Calculated properties

* trigonal Al3AsP2 (space group P3m1): DFT-PBEsol transverse speed of sound in a polycrystal 3.920 km/s, elastic Debye temperature 469.1 K
* YLuSbTe (space group C2/m): PET-OMAD-S (machine-learned potential) (remark: doubtful: the reference from which the result counts may be unsound) energy of mixing from Y2SbTe and Lu2SbTe in the R-3m structure 16.01 meV/atom